{"compound": "Ta2RuRhSb2", "space_group": "I-42d", "method": "PBE", "density [g/cm³]": 11.29, "energy above competing phases [meV/atom]": 97, "cohesive energy [eV/atom]": 5.98, "states at Fermi level [per eV per atom]": 1.15}
{"compound": "KPt2Te2", "space_group": "I4/mmm", "method": "PBE", "energy of formation [eV/atom]": -0.3}
{"compound": "TiAl (titanium aluminide)", "space_group": "Pmma, #51", "method": "r2SCAN", "energy of formation [eV/atom]": -0.4, "experimental value": "TiAl (P4/mmm): formation enthalpy -74.5 kJ/mol"}
{"compound": "PbHfO3", "space_group": "Cmcm", "method": "r2SCAN+rVV10", "net moment [μB/atom]": 0.0}
{"compound": "B14Se5", "space_group": "Cm, #8", "method": "r2SCAN+rVV10", "energy of formation [eV/atom]": -0.2}
{"compound": "ZnBe4O5", "space_group": "P21", "method": "r2SCAN", "shear modulus [GPa]": 126.1, "Young's modulus [GPa]": 314}
{"compound": "AlCaGa", "space_group": "P-6m2, #187", "method": "r2SCAN", "bulk modulus [GPa]": 38}
{"compound": "AuCs2Sb", "space_group": "Cmcm, #63", "method": "r2SCAN", "energy of formation [eV/atom]": -0.6}
{"compound": "Ba2ClN", "space_group": "R-3m, #166", "method": "PBE", "density [g/cm³]": 4.77, "energy above competing phases [meV/atom]": -78, "cohesive energy [eV/atom]": 3.97}
{"compound": "B4Mo3", "space_group": "Immm, #71", "method": "r2SCAN", "energy of formation [eV/atom]": -0.4}
{"compound": "CuLi5N2", "space_group": "P6/mmm, #191", "method": "PBE", "volume [Å³/atom]": 11}
{"compound": "I2Rb3", "space_group": "R32, #155", "method": "rev-vdW-DF2", "density [g/cm³]": 2.83, "energy above competing phases [meV/atom]": 88}
{"compound": "V5Fe2B12", "space_group": "Immm", "method": "PBE", "volume [Å³/atom]": 8}
{"compound": "B4NbTa", "space_group": "P6/mmm, #191", "method": "PBE", "density [g/cm³]": 9.48, "energy above competing phases [meV/atom]": -3, "cohesive energy [eV/atom]": 7.38, "states at Fermi level [per eV per atom]": 0.34}
{"compound": "F7MgRh", "space_group": "Imma, #74", "method": "HSE06", "calculated least direct gap [eV]": 2.29}
{"compound": "C4F2Pb", "space_group": "P-1, #2", "method": "r2SCAN+rVV10", "volume [Å³/atom]": 12}
{"compound": "AgAsBa", "space_group": "P63/mmc, #194", "method": "r2SCAN", "density [g/cm³]": 6.36, "energy above competing phases [meV/atom]": -79, "cohesive energy [eV/atom]": 3.54}
{"compound": "Li4O5Se", "space_group": "C2/c, #15", "method": "HSE06", "calculated least direct gap [eV]": 5.10, "density [g/cm³]": 3.22, "energy above competing phases [meV/atom]": -20}
{"compound": "InY3", "space_group": "Pm-3m, #221", "method": "PBE", "energy of formation [eV/atom]": -0.3}
{"compound": "C2NbZr (001)", "space_group": "I41/amd, #141", "method": "r2SCAN", "surface energy [J/m2]": 1.6}
{"compound": "CuFe2S3", "space_group": "Cc, #9", "system": "transition: Néel", "method": "r2SCAN", "energy of disordered spins above the order [meV per spin]": 168, "share of their size that disordered spins keep [%]": 100, "change of pressure as the spins disorder [GPa]": 0.7}
{"compound": "La2OSe2", "space_group": "P-3m1, #164", "method": "r2SCAN", "net moment [μB/atom]": 0.0}
{"compound": "szomolnokite (FeSO4·H2O)", "space_group": "C2/c", "method": "r2SCAN+U", "density [g/cm³]": 3.07, "energy above competing phases [meV/atom]": -25, "experimental value": "density 3 g/cm³ (szomolnokite)"}
{"compound": "BrClGe", "space_group": "C2/m, #12", "method": "rev-vdW-DF2", "density [g/cm³]": 3.67, "energy above competing phases [meV/atom]": 8}